Calculations on tetragonal Mo2Ru (P4/mmm) with DFT-r2SCAN yield a resistivity times mean free path, ρλ (along c) of 6.872 10⁻¹⁶ Ω m².
Calculations on Ti2Ni2GeSi (P4mm) with DFT-HSE06 yield a density of states within about 0.2 eV of the Fermi level of 0.305 states/eV per atom.
Calculations on tetragonal Au2BO4Sc (I-4) with DFT-PBEsol yield a lowest optical phonon at the zone centre (negative if imaginary) of -109.4 cm⁻¹.
With r²SCAN+rVV10, we obtain for trigonal S2Se2Sn3Te2 (P3m1) a formation energy of -0.34 eV/atom.
Calculations on trigonal GaO3Si (P-31m) with DFT-PBEsol yield a hole mass (harmonic mean over directions) of 0.576 m_e, a shear modulus (Hill average) of 73.95 GPa, a Young's modulus (Hill average) of 190.3 GPa, an elastic constant C11 of 349.9 GPa and an elastic constant C12 of 102.7 GPa.
With DFT-r2SCAN, we obtain for rhombohedral Bi2CaO6Zr (R3) (at 6 GPa) a volume of 14.1 Å³/atom.
With DFT-PBEsol, we obtain for tetragonal Ag5InSb (P4/mmm) (remark: without LO-TO splitting) a highest zone-center phonon frequency of 156 cm-1.
Calculations on AlCTa2 MAX phase (P6_3/mmc) (+1.2% isotropic strain within the (10-10) plane) with r²SCAN+SOC yield a density of states within about 0.2 eV of the Fermi level of 0.335 states/eV per atom, an energy relative to the unstrained cell of 4.708 meV/atom and a mean in-plane stress, positive in tension of 4.474 GPa.
With DFT (LDA), we obtain for 1T-Se2Ta (ε = +2% along [1-100], all other strain components zero) a density of states within about 0.2 eV of the Fermi level of 0.496 states/eV per atom, a mean Fermi velocity of 5.590 10⁵ m/s, an energy relative to the unstrained cell of 3.637 meV/atom and a uniaxial stress, positive in tension of 2.953 GPa.
With PET-MAD-S 1.6 (machine-learned potential), we obtain for hexagonal CsSe4TlY2 (P-6m2) a bulk modulus of 38 GPa.
Calculations on tetragonal BeMgS4Zn2 (P-42m) (-1.5% isotropic strain within the (100) plane) with AM05 yield an energy relative to the unstrained cell of 2.900 meV/atom and a mean in-plane stress, positive in tension of -1.486 GPa.
With PET-OMat-S (machine-learned potential), we obtain for orthorhombic Ge2NbTaZr2 (Immm) (+1.5% isotropic strain within the (001) plane) (remark: without LO-TO splitting) a highest zone-center phonon frequency of 248 cm-1.
Calculations on tetragonal GeN2Sr (I-42d) with mBEEF yield a volume of 14.4 Å³/atom.
With DFT-r2SCAN, we obtain for tetragonal AgY3Zn2 (P4/mmm) a lattice constant a of 3.579 Å, a lattice constant c of 10.77 Å, a density of 6.082 g/cm³, a mean distance to the nearest neighbour of 3.092 Å and a mean distance from Ag to its 8 nearest neighbours of 3.139 Å.
With DFT-PBEsol, we obtain for monoclinic AlCdCuS3 (Cm) (+1% isotropic strain within the (001) plane) a lowest optical phonon at the zone centre (negative if imaginary) of 59.92 cm⁻¹.
Calculations on cubic Ag3NaS4Ti (P-43m) with DFT-r2SCAN yield a static dielectric constant of 7.5.